Computed values

Lu$_{2}$ScAlO$_{6}$ (I4/m), under 16 GPa by PBEsol → computed lowest direct bandgap 3.497 eV
Pb$_{2}$CGe (P$\bar{4}$m2) by r2SCAN → average DOS within approximately ±0.2 eV of the Fermi level 0.275 states/eV per atom, average Fermi velocity 4.467 10⁵ m/s
K3CoF6 (Fm-3m), +3% biaxial strain in the (001) plane by PBE → magnetization M 0.40 Bohr magnetons per atom
AlB2-type CaSi2 (P6/mmm) by PBEsol → calculated density 2.691 g/cc, mean nearest-neighbor separation 2.603 Å, a-axis lattice constant 4.047 Å, lattice constant c 4.187 Å, average nearest-neighbor distance at the 12-coordinate Ca site 3.137 Å; vs experiment: CaSi2 (R-3m): density = 2.5 g/cm³ (298 K)